Compound & Case & Functional & Remark & +1/-1 trap level above the valence band edge of amorphous In$_{3}$GaZn$_{2}$O$_{8}$ [eV] \\
\hline
Ga-on-Hf substitutional defect near the amorphous HfO$_{2}$/amorphous In$_{3}$GaZn$_{2}$O$_{8}$ heterointerface & within a-HfO$_{2}$, 2.0 Å beyond interface 2, first shell of 7 O & DFT (r2SCAN) & one site in one model; involves a charge at which the stack's own anions bond to each other; the same calculation in HSE06 missed its lab check & 0.35 \\